Q: What does HSE06 on r2SCAN+rVV10 geometries give for zb-Al<sub>0.83</sub>Sc<sub>0.17</sub>N:Ga with Ga on 16.7% of cation sites (stress-free, one quasi-random Al32Sc8Ga8N48 cell) (remark: not checked against measurements)?
A: The highest filled level relative to the wurtzite phase's (aligned at the anions) is -0.17 eV and the lowest empty level relative to the wurtzite phase's (aligned at the anions) is -0.75 eV.

Task: estimate the HSE06 on r2SCAN+rVV10 geometries result for layered hexagonal Al<sub>0.67</sub>Sc<sub>0.33</sub>N (layers constrained to be planar) doped with 12.5% Mg on the cation sublattice and charge-compensated by 4.17% vacancies on the N sublattice (stress-free, one quasi-random Al26Sc16Mg6N46 cell) (remark: not checked against measurements).
Answer: highest filled level relative to the wurtzite phase's (aligned at the anions) 0.73 eV and lowest empty level relative to the wurtzite phase's (aligned at the anions) -0.20 eV

Task: estimate the HSE06 on r2SCAN+rVV10 geometries result for GaN in the flat-layer P6_3/mmc-type hexagonal structure (planarity imposed), 2.08% of cation sites occupied by B (stress-free, one quasi-random Ga47BN48 cell) (remark: not checked against measurements).
Answer: highest filled level relative to the wurtzite phase's (aligned at the anions) 0.40 eV and lowest empty level relative to the wurtzite phase's (aligned at the anions) -0.08 eV

Task: estimate the HSE06 on r2SCAN+rVV10 geometries result for (Mg, Hf)-codoped AlN in the rocksalt structure (12.5% and 12.5% of cation sites, respectively) (stress-free, one quasi-random Al36Mg6Hf6N48 cell) (remark: not checked against measurements).
Answer: highest filled level relative to the wurtzite phase's (aligned at the anions) 0.01 eV and lowest empty level relative to the wurtzite phase's (aligned at the anions) -0.16 eV

Q: What does HSE06 on r2SCAN+rVV10 geometries give for Sr+Sn co-substituted GaN in the zinc blende structure (cation site fractions: Sr 25%, Sn 25%) (stress-free, one quasi-random Ga24Sr12Sn12N48 cell) (remark: not checked against measurements)?
A: The highest filled level relative to the wurtzite phase's (aligned at the anions) is -0.02 eV and the lowest empty level relative to the wurtzite phase's (aligned at the anions) is 0.05 eV.

Q: What does HSE06 on r2SCAN+rVV10 geometries give for zb-GaN:Yb with Yb on 4.17% of cation sites (stress-free, one quasi-random Ga46Yb2N48 cell) (remark: not checked against measurements; 4f levels left out)?
A: The highest filled level relative to the wurtzite phase's (aligned at the anions) is 0.01 eV and the lowest empty level relative to the wurtzite phase's (aligned at the anions) is -0.18 eV.

Task: estimate the HSE06 on r2SCAN+rVV10 geometries result for zb-ZnO:Be with Be on 16.7% of cation sites (stress-free, one quasi-random Zn40Be8O48 cell) (remark: not checked against measurements).
Answer: highest filled level relative to the wurtzite phase's (aligned at the anions) 0.01 eV and lowest empty level relative to the wurtzite phase's (aligned at the anions) -0.12 eV

Task: estimate the HSE06 on r2SCAN+rVV10 geometries result for rock-salt Al<sub>0.67</sub>Sc<sub>0.33</sub>N with 12.5% of the cations replaced by Be and 4.17% of the N atoms removed for charge neutrality (stress-free, one quasi-random Al26Sc16Be6N46 cell) (remark: not checked against measurements).
Answer: highest filled level relative to the wurtzite phase's (aligned at the anions) 0.61 eV and lowest empty level relative to the wurtzite phase's (aligned at the anions) 0.86 eV

Q: What does HSE06 on r2SCAN+rVV10 geometries give for layered hexagonal AlN (layers constrained to be planar) with 25% of all cations replaced by B, exclusively in alternate basal planes (stress-free, Al36B12N48 cell) (remark: not checked against measurements)?
A: The highest filled level relative to the wurtzite phase's (aligned at the anions) is 0.13 eV and the lowest empty level relative to the wurtzite phase's (aligned at the anions) is -0.18 eV.

Q: What does HSE06 on r2SCAN+rVV10 geometries give for Al<sub>0.67</sub>Sc<sub>0.33</sub>N in the flat-layer P6_3/mmc-type hexagonal structure (planarity imposed), 16.7% of cation sites occupied by La (stress-free, one quasi-random Al24Sc16La8N48 cell) (remark: not checked against measurements)?
A: The highest filled level relative to the wurtzite phase's (aligned at the anions) is 0.55 eV and the lowest empty level relative to the wurtzite phase's (aligned at the anions) is -0.57 eV.

Q: What does HSE06 on r2SCAN+rVV10 geometries give for cubic rocksalt (B1) AlN with 12.5% scandium substitution on the cation sublattice (stress-free, one quasi-random Al42Sc6N48 cell) (remark: not checked against measurements)?
A: The highest filled level relative to the wurtzite phase's (aligned at the anions) is 1.04 eV and the lowest empty level relative to the wurtzite phase's (aligned at the anions) is -0.44 eV.

Q: What does HSE06 on r2SCAN+rVV10 geometries give for rock salt AlN with Ca on 4.17% of the cation sites and Ti on 4.17% of the cation sites (stress-free, one quasi-random Al44Ca2Ti2N48 cell) (remark: not checked against measurements)?
A: The highest filled level relative to the wurtzite phase's (aligned at the anions) is 0.55 eV and the lowest empty level relative to the wurtzite phase's (aligned at the anions) is -0.70 eV.

Task: estimate the HSE06 on r2SCAN+rVV10 geometries result for AlN constrained to the flat-layered hexagonal structure with Sc (41.7% of total cations) progressively filling consecutive cation layers stacked along [0001] (stress-free, Al28Sc20N48 cell) (remark: not checked against measurements).
Answer: highest filled level relative to the wurtzite phase's (aligned at the anions) 1.02 eV and lowest empty level relative to the wurtzite phase's (aligned at the anions) -0.39 eV

Q: What does HSE06 on r2SCAN+rVV10 geometries give for cubic rocksalt (B1) ZnO with 50% magnesium substitution on the cation sublattice (stress-free, one quasi-random Zn24Mg24O48 cell) (remark: not checked against measurements)?
A: The highest filled level relative to the wurtzite phase's (aligned at the anions) is 0.48 eV and the lowest empty level relative to the wurtzite phase's (aligned at the anions) is 0.85 eV.

Q: What does HSE06 on r2SCAN+rVV10 geometries give for GaN in the flat-layer P6_3/mmc-type hexagonal structure (planarity imposed), 25% of cation sites occupied by B (stress-free, one quasi-random Ga36B12N48 cell) (remark: not checked against measurements)?
A: The highest filled level relative to the wurtzite phase's (aligned at the anions) is -0.02 eV and the lowest empty level relative to the wurtzite phase's (aligned at the anions) is -0.48 eV.

Q: What does HSE06 on r2SCAN+rVV10 geometries give for rock-salt GaN with 12.5% of the cations replaced by Ca and 4.17% of the N atoms removed for charge neutrality (stress-free, one quasi-random Ga42Ca6N46 cell) (remark: not checked against measurements)?
A: The highest filled level relative to the wurtzite phase's (aligned at the anions) is 0.09 eV and the lowest empty level relative to the wurtzite phase's (aligned at the anions) is 1.01 eV.

Task: estimate the HSE06 on r2SCAN+rVV10 geometries result for B+Lu co-substituted AlN in the zinc blende structure (cation site fractions: B 8.33%, Lu 8.33%) (stress-free, one quasi-random Al40B4Lu4N48 cell) (remark: not checked against measurements).
Answer: highest filled level relative to the wurtzite phase's (aligned at the anions) -0.22 eV and lowest empty level relative to the wurtzite phase's (aligned at the anions) -1.02 eV

Q: What does HSE06 on r2SCAN+rVV10 geometries give for magnesium and silicon co-doped GaN, hexagonal BN-like polymorph with planarity enforced, 8.33% and 8.33% of cation sites respectively (stress-free, one quasi-random Ga40Mg4Si4N48 cell) (remark: not checked against measurements)?
A: The highest filled level relative to the wurtzite phase's (aligned at the anions) is 0.34 eV and the lowest empty level relative to the wurtzite phase's (aligned at the anions) is 0.00 eV.

Task: estimate the HSE06 on r2SCAN+rVV10 geometries result for layered hexagonal (held flat) AlN with Zn on 8.33% of the cation sites and Hf on 8.33% of the cation sites (stress-free, one quasi-random Al40Zn4Hf4N48 cell) (remark: not checked against measurements).
Answer: highest filled level relative to the wurtzite phase's (aligned at the anions) 0.68 eV and lowest empty level relative to the wurtzite phase's (aligned at the anions) 0.50 eV

Task: estimate the HSE06 on r2SCAN+rVV10 geometries result for layered hexagonal (held flat) AlN with In on 8.33% of the cation sites, with the dopants confined to every second basal plane (stress-free, Al44In4N48 cell) (remark: not checked against measurements).
Answer: highest filled level relative to the wurtzite phase's (aligned at the anions) 1.03 eV and lowest empty level relative to the wurtzite phase's (aligned at the anions) 0.34 eV

Task: estimate the HSE06 on r2SCAN+rVV10 geometries result for zinc and zirconium co-doped GaN, hexagonal BN-like polymorph with planarity enforced, 12.5% and 12.5% of cation sites respectively (stress-free, one quasi-random Ga36Zn6Zr6N48 cell) (remark: not checked against measurements).
Answer: highest filled level relative to the wurtzite phase's (aligned at the anions) 0.37 eV and lowest empty level relative to the wurtzite phase's (aligned at the anions) 0.02 eV

Task: estimate the HSE06 on r2SCAN+rVV10 geometries result for (Mg, V)-codoped AlN in the rocksalt structure (4.17% and 2.08% of cation sites, respectively) (stress-free, one quasi-random Al45Mg2VN48 cell) (remark: not checked against measurements).
Answer: highest filled level relative to the wurtzite phase's (aligned at the anions) 0.74 eV and lowest empty level relative to the wurtzite phase's (aligned at the anions) -0.54 eV

Q: What does HSE06 on r2SCAN+rVV10 geometries give for Al<sub>0.83</sub>Sc<sub>0.17</sub>N in the flat-layer P6_3/mmc-type hexagonal structure (planarity imposed), 12.5% of cation sites occupied by La (stress-free, one quasi-random Al34Sc8La6N48 cell) (remark: not checked against measurements)?
A: The highest filled level relative to the wurtzite phase's (aligned at the anions) is 0.44 eV and the lowest empty level relative to the wurtzite phase's (aligned at the anions) is -0.34 eV.

Task: estimate the HSE06 on r2SCAN+rVV10 geometries result for (Zn, Ti)-codoped GaN in the rocksalt structure (25% and 25% of cation sites, respectively) (stress-free, one quasi-random Ga24Zn12Ti12N48 cell) (remark: not checked against measurements).
Answer: highest filled level relative to the wurtzite phase's (aligned at the anions) 0.03 eV and lowest empty level relative to the wurtzite phase's (aligned at the anions) -0.29 eV